Computed values

initially clean NbN(100) after adsorption of 15.5 H atoms per nm², 0.78 nm² surface cell
functional: rev-vdW-DF2//r²SCAN+rVV10
remark: a rebuilt layer, which a real surface needn't reach
work function: 3.33 eV
change in work function from the unmodified surface: -0.22 eV

HfC (hafnium monocarbide) [Fm$\bar{3}$m, No. 225], Pd diffusion via vacancies, replacing carbon, with a carbon-site vacancy as its partner
functional: RPBE on r²SCAN geometries
remark: not checked against measurements
solute-vacancy binding energy (positive if they attract): 0.16 eV

the reaction Ru(CH2CHCH2)2(cod)* → Ru(cyclo[CCH2CH2CHCHCH2CH2CH])(CH2CHCH2)2* + H* on Ru(0001) precovered with 7.5 NH per nm², 1.59 nm² cell, cod: 1,5-cyclooctadiene
functional: harmonic transition-state theory on optB88-vdW//rev-vdW-DF2
remark: the same calculation in rev-vdW-DF2 missed its lab check on clean surfaces' barriers; the layer has a lower arrangement that the search missed; may be too fast, as any rise to the separated fragments isn't counted
log10 of the forward rate constant in s⁻¹ (200 °C): -0.5
log10 of the forward rate constant in s⁻¹ (300 °C): 1.8
log10 of the forward rate constant in s⁻¹ (400 °C): 3.4
log10 of the reaction probability per collision from the gas (300 °C, if the layer doesn't block it): -6.5

gaseous Co(EtCp), name: (ethylcyclopentadienyl)cobalt
functional: G0W0@ωB97X-D3(BJ)//ωB97X-D3(BJ)
remark: not checked against measurements
binding energy of occupied level 1 (counted from the highest, with levels of like energy grouped): 6.5 eV
binding energy of occupied level 2 (counted from the highest, with levels of like energy grouped): 7.1 eV
binding energy of occupied level 3 (counted from the highest, with levels of like energy grouped): 7.5 eV
binding energy of occupied level 4 (counted from the highest, with levels of like energy grouped): 8.1 eV
binding energy of occupied level 5 (counted from the highest, with levels of like energy grouped): 8.2 eV
binding energy of occupied level 6 (counted from the highest, with levels of like energy grouped): 8.5 eV

Ga on Ir's site in amorphous Ir45Ta55, mean over sites
functional: PBEsol on r²SCAN geometries
remark: not checked against measurements; a learned potential made the glass; only 2 sites gave a value
substitution energy (against bulk Ga and bulk Ir): 0.38 eV

single nitrogen atom on a suspended graphene membrane with one six-membered ring removed and the 6 pore-rim atoms replaced by oxygen
functional: HSE06-D3(BJ) on r²SCAN+rVV10 geometries
remark: r2SCAN+rVV10 missed the one such barrier measured; bonds of the sheet break open; partly strain, at r2SCAN+rVV10's lattice constant
energy relative to the free atom (at the transition state for passing through): -1.53 eV
energy relative to ½ N2 (at the transition state for passing through): 3.34 eV
energy relative to an adatom on the pristine sheet (at the transition state for passing through): -1.12 eV

a parallel bilayer of H-WTe2 with its upper layer shifted 1/6 of the cell's long diagonal from AbA AbA stacking, sites lettered from the bottom, anions in capitals, AbA BcB is at 1/3
functional: r²SCAN+rVV10
remark: not checked against measurements
energy relative to AbA BcB stacking: 51.50 meV per unit cell
interlayer spacing between the facing atomic planes: 3.995 Å
electrostatic potential step (vacuum above minus below): -8.1 mV

initially bare Si(100), with buckled dimers (p(2×2)), after adding 10.2 Cl per nm², one impact of a neutral 50 eV Ar atom, incident along the normal, aimed at a point 0.1 Å from the highest atom, which is Cl, on a line that passes 0.10 Å from Cl 1.0 Å above the top and 1.68 Å from Si at the top, slab at 0 K, depths below the host's highest atom, negative above it
functional: r²SCAN molecular dynamics
remark: one trajectory, not a mean
kinetic energy of the projectile (at 61.7 fs): 0.09 eV
kinetic energy of the projectile (at 102.9 fs): 0.10 eV
kinetic energy of the projectile (at 144.9 fs): 0.13 eV

zircon-type hafnium orthosilicate, V$_{\mathrm{O}}$–H$_{\mathrm{i}}$ complex, net charge -3 e
functional: r²SCAN
Bader charge of Si (one atom 1.4 Å from the defect's centre): 1.68 e
Bader charge of Hf (one atom 1.6 Å from the defect's centre): 1.95 e
Bader charge of Hf (one atom 2.1 Å from the defect's centre): 2.35 e
Bader charge of O (one atom 2.3 Å from the defect's centre): -1.45 e
Bader charge of O (one atom 2.5 Å from the defect's centre): -1.51 e
Bader charge of O (one atom 2.6 Å from the defect's centre, the lower in value of 2 sorts there): -1.48 e

Y_Zr in a-Ru$_{50}$Zr$_{50}$, averaged over sites
functional: r²SCAN
remark: not checked against measurements; a learned potential made the glass; only 1 site gave a value
substitution energy (against bulk Y and bulk Zr): 0.57 eV

post-reaction complex of the gas-phase protolysis PtF$_6$ + CH$_3$SH → Pt(CH$_3$S)F$_5$ + HF, spin triplet
functional: ωB97X-D3(BJ)
Pt-F distance (bond that the reaction breaks): 3.44 Å
Pt-F Mayer bond order (bond that the reaction breaks): 0.04
H-S distance (bond that the reaction breaks): 2.84 Å
H-S Mayer bond order (bond that the reaction breaks): 0.00
Pt-S distance (bond that the reaction forms): 2.31 Å
Pt-S Mayer bond order (bond that the reaction forms): 0.76

Al$_{0.25}$Ga$_{0.75}$N/GaN(0001) with the Al$_{0.25}$Ga$_{0.75}$N coherently strained to the substrate, N atom (bonded to 4 Ga at 1.88 to 1.98 Å; 3.2 Å from the defect's centre; 1.6 Å into the GaN from the interface at the Ga face (0001) of GaN) at an N vacancy with added F (charge +2; 1.6 Å into the GaN from the interface at the Ga face (0001) of GaN) in a stack
functional: HSE
remark: one small model of the interface; the alloy is an ordered stand-in
intrinsic-atomic-orbital (IAO) charge of N (ground state): -0.85 e

aqueous cleavage of the Ge-Si bond of Ge(OH)-Si at a corner of a ten-atom cage cut from silicon and capped with H, as on a (111) face, with Si elsewhere (a cluster model of SiGe) by F⁻, reactants plus 3 explicit H2O, etchant conc. 1 M, direct non-adduct route
functional: ωB97M-V/C-PCM//B3LYP-D4
remark: this method missed its lab check; the change with temperature is unreliable; ωB97M-V's barriers for Ge and SiGe are far above those from measured etch rates
log10 of the Eyring rate per bond in s⁻¹ (80 °C, 1 mol/L of etchant): -10.2

bare a-InGaZnO$_4$, N atom (in C4H12HfN2; bonded to 2 C and Hf, and to Zn of the surface) of the adsorbed product of the step Hf(NMe2)3* → Hf(NMe2)2* + NMe2* (earlier: Hf(NMe2)4 dissociates at its bond to NMe2), coverage = 0.86/nm2
functional: r²SCAN+rVV10
remark: one small patch, and a learned potential made the glass; the product may have lower forms
bond length N-C: 1.47 Å
bond length N-Hf: 2.26 Å
bond length N-Zn (to the surface): 2.02 Å
height above the adsorbate-free surface's top heavy atom: 0.8 Å

a-InGaZnO (In:Ga:Zn = 2:3:1), In atom (bonded to 5 O and 1 H; to 6 O without the defect; 2.07 Å from the defect) at an O vacancy holding one H (charge +1; as H on metal; the missing O was bonded to 1 In, 2 Ga and 1 Zn; nearest metals Ga at 1.8 Å, Zn at 2.2 Å, In at 2.4 Å, Ga at 3.1 Å and Zn at 3.5 Å)
functional: HSE06 on r²SCAN geometries
remark: such values missed their lab check, which had only other elements; a learned potential made the glass; includes a lasting rearrangement of the glass
quadrupole coupling C_Q of ¹¹⁵In: 227 MHz

splitting of surface-bound SiH$_3$N(CH$_3$)$_2$ into surface-bound SiH$_2$N(CH$_3$)$_2$ and one hydrogen adatom on the Si termination of C54-TiSi$_2$(111) precovered with CH$_3$ at an areal density of 8.8 nm⁻², surface cell area 1.36 nm²
functional: harmonic transition-state theory on RPBE//rev-vdW-DF2
remark: the surface itself rearranges; an adsorbed state may be short-lived; it may split as it lands; the barrier may be far too high, as the path may not begin at the reactant's lowest pose; the layer rearranges into a higher form than its reference, and a lower one may exist; may include a further rebuilding of the surface; may be too fast, as any rise to the separated fragments isn't counted; the reactant is unbound in this method, so this means little
log10 of the forward rate constant in s⁻¹ (200 °C): -10.3
log10 of the forward rate constant in s⁻¹ (300 °C): -6.6
log10 of the forward rate constant in s⁻¹ (400 °C): -4.0

Mo(CH$_3$)$_2$Cl$_2$ + Al(CH$_3$)$_3$ → Mo(CH$_3$)$_3$Cl + Al(CH$_3$)$_2$Cl (gas-phase ligand exchange)
functional: r²SCAN-D4//ωB97X-D3(BJ)
remark: not checked against measurements
reaction enthalpy at 298 K: -28.1 kJ/mol

CaF2 [Fm-3m], Na on Ca's site next to Y on Ca's site, charge 0, atom: F with 1 Y at 2.23 Å, 2 Ca at 2.36 to 2.37 Å and 1 Na at 2.52 Å, 2.2 Å from the defect
functional: r²SCAN ΔSCF
remark: such values missed their lab check, which had only other elements
core-level F 1s binding-energy shift (relative to the perfect crystal): 0.20 eV
initial-state part of the F 1s shift (relative to the perfect crystal): 0.23 eV
final-state (screening) part of the F 1s shift (relative to the perfect crystal): -0.03 eV

an extra Sn atom in amorphous SiOCN with 11% H, charge +2, mean over cells' lowest sites
functional: r²SCAN
remark: the glass is a bond-switching model
Bader charge of Sn: 1.51 e
net spin moment: 0.0 μB

NbB$_2$ (niobium diboride) [P6/mmm, No. 191], Au diffusion via vacancies, replacing niobium, with a niobium-site vacancy as its partner
functional: r²SCAN
remark: this method missed its lab check; the ideal crystal is unstable in this method
activation energy of diffusion at a fixed vacancy concentration: 4.59 eV

individual Mo adatom on Pt(111) at +1.5% (tensile) in-plane biaxial strain
functional: GGA-PBEsol
remark: the same calculation in r2SCAN+rVV10 missed its lab check on metal adatoms
adsorption energy from the free atom (negative if bound): -5.811 eV

H-passivated diamond(111), one H on each top C atom, etch step (*C)2CH2 → the surface without it + CH2(g) (CH2 leaving; once the site has reacted with 1 H2), 0.88 nm² surface cell
functional: transition-state theory on RPBE//r²SCAN+rVV10
remark: r2SCAN+rVV10 missed its lab check on barriers; a spin crossing wasn't calculated; the path was followed in a higher electronic state
log10 of the rate constant of crossing the barrier in s⁻¹ (25 °C): -44.3
log10 of the rate constant of crossing the barrier in s⁻¹ (250 °C): -18.8
log10 of the rate constant of crossing the barrier in s⁻¹ (600 °C): -5.0

dissociation of SiH$_2$I$_2$* into SiHI$_2$* and H* on the Si-terminated TaSi$_2$(10$\bar{1}$2) surface precovered with 11.8 Si atoms/nm², surface cell area 1.53 nm²
functional: optB88-vdW//rev-vdW-DF2
remark: the same calculation in rev-vdW-DF2 missed its lab check on clean surfaces' barriers
activation barrier from the adsorbed reactant: 0.52 eV
reverse activation barrier from the separately adsorbed products: 1.62 eV
energy of the transition state relative to the gas-phase reactant: -0.30 eV

AlN [P63mc], recoiling Al atom, wurtzite structure, bonded to 4 N, 192-atom cell at 0 K, kicked about 3° off [000-1], 69° from pointing at a bonded neighbour, on a line that passes 0.2 Å from the N atom 3.1 Å ahead, one trajectory after a recoil of 106 eV
functional: r²SCAN molecular dynamics
potential energy over the perfect crystal's (at 35.78 fs): 49.61 eV
potential energy over the perfect crystal's (at 53.38 fs): 70.34 eV
potential energy over the perfect crystal's (at 80.78 fs): 65.50 eV
potential energy over the perfect crystal's (at 120.06 fs): 50.73 eV
potential energy over the perfect crystal's (at 179.75 fs): 50.48 eV
potential energy over the perfect crystal's (at 269.83 fs): 36.64 eV